formula & space group & system & theory & remark & result \\
\hline
Ge2H6Zn & P21/c & - & HSE06+D3 & doubtful & mh* (harmonic average over directions) 1.633 mₑ \\
WIr5 & Amm2 & - & PBEsol & - & formation energy from the elements -0.17 eV atom⁻¹ \\
Cs₂LiRhF₆ & #164 & - & HSE06 & - & calculated bandgap 4.56 eV \\
LiLaTe2 & R-3m & - & PBEsol & - & formation energy from the elements -1.34 eV atom⁻¹ \\
V₇Ru & #139 & - & MACE-MPA-0 (machine-learned potential) & without LO-TO splitting & maximum zone-center phonon frequency (no LO-TO splitting) 279 cm⁻¹ \\
Na₃AlF₆ & #139 & pressurized to 10 GPa & HSE06 & - & calculated bandgap 7.83 eV \\
NaTlBr₂Cl₂ & #8 & - & HSE06+D3 & doubtful & mh* (harmonic average over directions) 1.577 mₑ \\
Nb₂RuMo & #123 & - & PBEsol & without LO-TO splitting & maximum zone-center phonon frequency (no LO-TO splitting) 263 cm⁻¹ \\
SnSe₂ & #205 & - & SG4 & doubtful: it includes the strain energy of another functional's geometry & ΔE relative to P21/c 102.3 meV per atom \\
PtNi3Cu2 & P-3m1 & - & optB88-vdW & - & calculated bandgap 0.00 eV \\
Ta11Cr & Cmmm & +0.8% biaxial strain in the (001) plane & r2SCAN & - & density of states N(E) averaged over approximately EF ± 0.4 eV 1.202 states/eV per atom; strain energy 1.460 meV per atom; direction-averaged in-plane stress σip (positive for tension) 1.747 GPa \\
Na2ZnSiS4 & Pc & on the lattice of Ag2ZnSiS4 & r2SCAN & - & mean nearest-neighbour (NN) spacing 2.253 Å; Na-site bond length averaged over the 4 nearest neighbours 2.624 Å \\